DFT results

Crystal; Space group; Case; Theory; Remark; Result
MgAl2SiN4; I-42m; C on N's site; r2SCAN with HSE06 band edges; -; emission width at 300 K (hole capture at charge -1) 0.58 eV
ordered Sc0.125Al0.875N; #8; Al-on-N antisite, 4b (0.03, 0.26, 0.18); r2SCAN with HSE06 band edges; further charges may be stable; emission width at 300 K (hole capture at charge +2) 0.58 eV